Calculated properties

At the RPBE//rev-vdW-DF2 level, an adlayer of NH on Si-terminated hexagonal MoSi2(10-11) (1.07 nm² cell) (remark: not checked against measurements) shows a mean formation energy per adsorbate (0.9 per nm², against NH3(g) and H2(g)) of -0.18 eV, a mean formation energy per adsorbate (5.6 per nm², against NH3(g) and H2(g)) of -0.23 eV, a mean formation energy per adsorbate (7.5 per nm², against NH3(g) and H2(g)) of -0.21 eV, a mean formation energy per adsorbate (9.4 per nm², against NH3(g) and H2(g)) of -0.16 eV and a mean formation energy per adsorbate (11.2 per nm², against NH3(g) and H2(g)) of -0.07 eV.

At the r2SCAN level, the 90° Shockley partial in cubic aluminum phosphide (F-43m) (Burgers vector 1/6⟨112⟩, line along ⟨110⟩, glide plane (111), core structure: glide set, with the single-period reconstruction, dipole array with cores 19 Å apart) (remark: not checked against measurements; the cell has little or no gap, so it may not be converged) shows a shortest Al-P bond (at the Al core) of 2.32 Å, a longest Al-P bond (at the Al core) of 2.48 Å and a Al-Al bond length (at the Al core) of 2.62 Å.

According to HSE06 ΔSCF on r²SCAN geometries, substitutional Hf on the Ga site (Hf_Ga) in gallium nitride (charge +1, atom: Ga with 4 N at 1.94 to 1.97 Å, 3.3 Å from the defect) (remark: such values missed their lab check, which had only other elements) has a core-level Ga 2p binding-energy shift (relative to the perfect crystal) of 0.48 eV.

At the r²SCAN ΔSCF on r²SCAN+rVV10 geometries level, a Cl atom (bonded to 2 Ru and Al of the surface) of reacted SiMe3Cl (split into C2H6Si (on Ru), CH3 (on Ru) and Cl (on Al and Ru)) on pristine RuAl (110) facet (coverage 1.00 × 10¹⁴ cm⁻²) (remark: not checked against measurements; other products may be lower) shows a core-level Cl 2p3/2 binding-energy shift (relative to Cl bonded to Si in gaseous SiMe3Cl, after adding the adsorbate-free surface's work function) of -1.74 eV, an initial-state part of the Cl 2p3/2 shift (relative to Cl bonded to Si in gaseous SiMe3Cl, after adding the adsorbate-free surface's work function) of 1.56 eV and a final-state (screening) part of the Cl 2p3/2 shift (relative to Cl bonded to Si in gaseous SiMe3Cl, after adding the adsorbate-free surface's work function) of -3.30 eV.

According to transition-state theory on r²SCAN+rVV10, the reaction O-[C4H12NSi]* + Hf(NMe2)4 → O-Hf(NMe2)3* + [C4H12NSi]NMe2* (Hf(NMe2)4 = tetrakis(dimethylamido)hafnium) at a full inhibitor layer of bis(dimethylamino)dimethylsilane (bound by SiMe2(NMe2)2 + H* → SiC4H12N* + C2H7N; 2.3 per nm²) on hydroxylated monoclinic ZrO2(-111) with 4.5 bridging OH nm⁻² (1.33 nm² periodic slab, gas held at 10 Pa) (remark: not checked against measurements; from a constrained structure, not a true saddle; the final products' energy is unknown; the reference layer relaxed to a lower form; with estimated vibrations) has a log10 of the net rate per site in s⁻¹, ignoring competing reactions (150 °C) of -48.2, a log10 of the net rate per site in s⁻¹, ignoring competing reactions (250 °C) of -40.5 and a log10 of the net rate per site in s⁻¹, ignoring competing reactions (350 °C) of -35.3.

At the ωB97M-V without VV10//ωB97X-D3(BJ) level, gaseous Sb(OMe) (name: methoxoantimony) (remark: not checked against measurements) shows a mean static electronic polarizability of 9.20 Å³.

According to ωB97M-V//ωB97X-D3(BJ), the gas-phase dissociative ionization e⁻ + CoH(chd) → CoH⁺ + chd + 2 e⁻ (chd: 1,3-cyclohexadiene) (remark: not checked against measurements) has a thermochemical threshold energy at 0 K of 9.58 eV.

According to HSE06, the N–C complex (N_Si–C_i) in silicon (ground-state configuration in each charge state) (remark: a charge isn't stable at this strain) has a transition level above the valence band top at +2% biaxial strain in the (001) plane in the most favourable orientation (0/-1) of 0.814 eV.

According to rev-vdW-DF2, the surface reaction CH3CH2CH2* → CH3CHCH2* + H* on the Si-terminated PtSi(011) surface (axes b < a < c) (remark: not checked against measurements) has a reaction energy (each species adsorbed separately) of -0.15 eV.

According to r²SCAN+rVV10//rev-vdW-DF2, the reaction Ir(C2H4)2(Cp)* → Ir(C2H4)2* + (Cp)* on Ir(211) (remark: the same calculation in rev-vdW-DF2 missed its lab check; it probably has a faster way to split; DFT didn't follow the whole path) has an activation barrier from the adsorbed reactant of 0.57 eV and an energy of the transition state relative to the gas-phase reactant of -3.72 eV.

At the scalar-relativistic PBE0 level, an isolated neutral Ti–Au atom pair (lowest-energy state found, classical scattering from the repulsive branch, as a function of c.m. collision energy) (remark: not checked against measurements) shows a momentum-transfer cross section (at 100 eV) of 4.33 Å², a momentum-transfer cross section (at 300 eV) of 2.77 Å², a momentum-transfer cross section (at 1000 eV) of 1.57 Å² and a momentum-transfer cross section (at 3000 eV) of 0.843 Å².

According to rev-vdW-DF2, CH2CH* → CH2C* + H* on Ni/Si-terminated NiSi(111) (remark: this method missed its lab check) has an activation barrier from the adsorbed reactant of 2.00 eV.